Calculated properties

We ran r2SCAN+U+rVV10 on Mn12F23 (manganese fluoride) (#44) and found that its bipolar splitting is 1.23 eV. When Fe3Cr3O8 (C2/m) is calculated with r2SCAN+U, the bipolar splitting is 0.00 eV. We ran r2SCAN+rVV10 on manganous bromide (#2) and found that its bipolar splitting is 0.29 eV.